Computed values

r2SCAN+rVV10 predicts that P41212 Ti5Si4(001) on P42/mnm Bi2MgO6(100) (remark: this method failed a lab check: work of separation) has a work of separation (WoS) of 6.31 J m⁻².
r2SCAN+rVV10 predicts that a Ca₂GeO₄(101) (Pnma)/CrGeTe₃(0001) (R3̄) stack has a work of separation (WoS) of 0.37 J m⁻², a minimum interfacial distance of 3.26 Å and an interface dipole Δ of -0.63 eV.
r2SCAN+rVV10 gives a ZrNi₃(0001) (P6₃/mmc)/InSb(111)A (F4̄3m) stack (remark: this method failed a lab check: work of separation) a work of separation (WoS) of 2.17 J m⁻².
r2SCAN+rVV10 gives a Sb₂Te(0001) (P3̄m1)/Pt₂Ge(112̄1) (P6̄2m) stack a work of separation (WoS) of 1.31 J m⁻², a minimum interfacial distance of 2.57 Å and a contact potential V_c of -0.79 eV.
r2SCAN+rVV10 predicts that P42/mmc PtS(110) on I-42d AgInTe2(110) has a work of separation (WoS) of 0.81 J m⁻², a minimum interfacial distance of 2.51 Å and an interface dipole Δ of 0.48 eV.
r2SCAN+rVV10 predicts that a MgAg(110) (Pm3̄m)/ThRh₃(110) (Pm3̄m) stack has a work of separation (WoS) of 3.17 J m⁻², a minimum interfacial distance of 2.56 Å and a contact potential V_c of -0.23 eV.
r2SCAN+rVV10 gives Ia-3 La2O3(110) on Fd-3m MgAl2O4(110) a work of separation (WoS) of 1.36 J m⁻², a minimum interfacial distance of 1.79 Å and an interface dipole Δ of -1.74 eV.
r2SCAN+rVV10 gives Pmmn RuB2(110) on P-43m Cu3TaSe4(110) (remark: this method failed a lab check: work of separation) a work of separation (WoS) of 1.05 J m⁻².
r2SCAN+rVV10 predicts that F-43m AlSb(110) on F-43m InAs(110) has an interfacial separation energy per unit area of 1.52 J m⁻², a minimum distance across the interface of 2.45 Å and an interface dipole Δ of 0.05 eV.
r2SCAN+rVV10 gives I-4 Ni3P(100) on P42/mnm GeO2(100) (remark: this method failed a lab check: work of separation) a work of separation (WoS) of 1.33 J m⁻².
r2SCAN+rVV10 predicts that P63/mmc Nd(0001) on Pbcn AlTaO4(010) (remark: this method failed a lab check: work of separation) has a work of separation (WoS) of 1.77 J m⁻².
r2SCAN+rVV10 gives Al(111) on top of KBr(001) (rock salt structure) (remark: this method failed a lab check: a work of adhesion's change between two substrates) an interfacial cleavage energy of 0.27 J m⁻², a min(W_sep, 2γ_metal) of 0.27 J m⁻² and a wetting angle θ of 138 deg.
r2SCAN+rVV10 gives an IrO₂(110) (P4₂/mnm)/In₂Si₂O₇(010) (C2/m) stack (remark: this method failed a lab check: work of separation) a work of separation (WoS) of 1.02 J m⁻².
r2SCAN+rVV10 predicts that Cd(0001) on B-ended AlB2(10−14) (aluminium diboride structure) has an interfacial cleavage energy of 1.33 J m⁻², a min(W_sep, 2γ_metal) of 0.92 J m⁻², a wetting angle θ of 0 deg and a film–substrate separation of 1.96 Å.
r2SCAN+rVV10 predicts that a Nb(100) (Im3̄m)/Cu₃PSe₄(110) (Pmn2₁) stack (remark: this method failed a lab check: work of separation) has a work of separation (WoS) of 3.68 J m⁻².
r2SCAN+rVV10 predicts that Cd(0001) on top of B-terminated MgB₂(0001) (aluminium diboride structure) has an interfacial cleavage energy of 2.00 J m⁻², a min(W_sep, 2γ_metal) of 0.92 J m⁻², a wetting angle θ of 0 deg and a film–substrate separation of 2.17 Å.
r2SCAN+rVV10 gives Pm-3m Ti3AlN(110) on C2/m AlWO4(20-1) (remark: this method failed a lab check: work of separation) a work of separation (WoS) of 3.25 J m⁻².
r2SCAN+rVV10 predicts that Pnma PtSi(100) on Fd-3m Ge(111) (remark: this method failed a lab check: work of separation) has a work of separation (WoS) of 2.17 J m⁻².
r2SCAN+rVV10 predicts that Al(001) on top of CoSi₂(111) (fluorite structure) (remark: this method failed its lab check) has an interfacial cleavage energy of 2.42 J m⁻², a min(W_sep, 2γ_metal) of 2.39 J m⁻² and a wetting angle θ of 0 deg.
r2SCAN+rVV10 predicts that In(101) on NbB(010) (CrB structure) has an interfacial cleavage energy of 3.06 J m⁻², a min(W_sep, 2γ_metal) of 1.03 J m⁻², a wetting angle θ of 0 deg and a film–substrate separation of 2.09 Å.
r2SCAN+rVV10 predicts that a Ga₂O₃(100) (C2/m)/Na₂PtO₂(001) (Immm) stack has a work of separation (WoS) of 1.14 J m⁻², a minimum interfacial distance of 1.96 Å and an interface dipole Δ of 1.71 eV.
r2SCAN+rVV10 gives a ZrN(100) (Fm3̄m)/ErMg(100) (Pm3̄m) stack a work of separation (WoS) of 2.14 J m⁻², a minimum interfacial distance of 2.35 Å and a contact potential V_c of -0.90 eV.
r2SCAN+rVV10 gives Rh(001) on IrO2(100) (rutile structure) an interfacial cleavage energy of 3.40 J m⁻², a min(W_sep, 2γ_metal) of 3.40 J m⁻², a wetting angle θ of 84 deg and a film–substrate separation of 1.56 Å.
r2SCAN+rVV10 predicts that Pd(111) on top of B-terminated Ta₂B(001) (CuAl2 structure) (remark: this method failed its lab check) has an interfacial cleavage energy of 4.49 J m⁻², a min(W_sep, 2γ_metal) of 3.78 J m⁻² and a wetting angle θ of 0 deg.